Calculated properties

triclinic Al2Ga4P5As [P1]; r2SCAN+D3(BJ)-ATM; volume 21 Å³ per atom
6H-BaFeO3 [P63/mmc], point defect K_Ba (site 2 of 2), substituted fraction x = 1/6; MS-PBEl (remark: doubtful: it includes the strain energy of another functional's geometry); substitution energy 3.7 eV
(11-20) rhombohedral CdAl4As4Se surface [R3m], 8.1 Å thick; LDA; ionization potential 5.6 eV
rhombohedral SrSnO3 (strontium tin oxide) [R-3c]; RPA@r2SCAN (remark: doubtful: it includes the strain energy of another functional's geometry); energy of formation -2.5 eV per atom
rhombohedral Al7P5As2 [R3m], neutral point defect v_As (site 2 of 2), calculated in a cell of 56 atoms; LDA (remark: doubtful: the moment doesn't fit the electron count, so bands are partly filled on this k-mesh); net spin moment of the cell 0.556 μB; largest spin moment on one atom 0.116 μB
orthorhombic Rb2CdGe (rubidium cadmium germanide) [Cmcm], point defect Bi_Ge, substituted fraction x = 1/8; PET-OMAD-S (machine-learned potential); substitution energy -0.7 eV
Co [Fm-3m], Sb substituting for Co, 1 in 27; PBEsol+DMFT; largest lasting moment of a d shell in the paramagnet 0.868 μB; largest instantaneous moment of a d shell 1.660 μB
RuCo2Ni2 [C2/m]; PBEsol; computed band gap 0.0 eV
tetragonal Sc2InAlN4 (scandium indium aluminum nitride) [P4/mmm]; LDA; hole mass (harmonic mean over directions) 0.285 m_e
tetragonal CaAl2Te4 (calcium aluminum telluride) [P4/nbm], (100) facet, 8.0 Å thick; r2SCAN; ionization potential 6.0 eV
hexagonal intermetallic SrAg3Al2 [P6/mmm], point defect Mg_Ag, substituted fraction x = 1/18; PBEsol; substitution energy 0.2 eV
orthorhombic Ge2TiSiO8 [Pmmm]; SCAN+rVV10; hole mass (harmonic mean over directions) 1.521 m_e
monoclinic KNaZnSe2 (potassium sodium zinc selenide) [C2/c]; HSE06; shortest distance between two atoms 2.476 Å
monoclinic Mg2Zn6S7Se [Cm], neutral point defect v_Mg (site 2 of 2), 32-atom cell, μi = μi(pure element); LDA (remark: doubtful: it includes the strain energy of another functional's geometry); defect formation energy 5.5 eV
rhombohedral Zr2Ti3C5 (zirconium titanium carbide) [R-3m]; r2SCAN; lattice constant a 3.180 Å; lattice constant c 38.78 Å
rhombohedral YNb17C9 (yttrium niobium carbide) [R3m]; r2SCAN-L; density of states within about 0.4 eV of the Fermi level 0.522 states/eV per atom
Mg3Ga [Pm-3m], (311) surface, 11.7 Å film; optB86b-vdW; work function 3.8 eV
FeCoPt [I4mm], (110) surface, 9.5 Å film; HSE06 (remark: doubtful: it includes the strain energy of another functional's geometry); surface energy 2.1 J/m²
(100) tetragonal Li2TlAsS4 surface [I-42m], 16.5 Å thick; r2SCAN+SOC; electron affinity 4.4 eV
monoclinic RaNaAgSiS4 [C2]; HSE12s; computed band gap 3.2 eV
sphalerite-type CdSe, point defect Pt_Cd, substituted fraction x = 1/16; r2SCAN (remark: doubtful); substitution energy 3.1 eV
monoclinic YScN2 (yttrium scandium nitride) [C2], point defect P_N (site 1 of 3), substituted fraction x = 1/24; HSEsol; computed widest gap near the Fermi level 0.745 eV; computed gap between filled and empty levels 0.745 eV
tetragonal Sr2MnPt3Si4 (strontium manganese platinum silicide) [P-4m2], point defect Ga_Si (site 3 of 3), 12.5% Ga substitution; HSE06; density of states within about 0.4 eV of the Fermi level 0.360 states/eV per atom; spin polarisation near the Fermi level 5.30 %; net spin moment of the cell 7.416 μB; largest spin moment on one atom 4.146 μB
cubic intermetallic ScIrCoGa [F-43m], point defect Zr_Sc, substituted fraction x = 1/8; r2SCAN+rVV10 (remark: doubtful); spin polarisation near the Fermi level 17.64 %; net spin moment of the cell 2.715 μB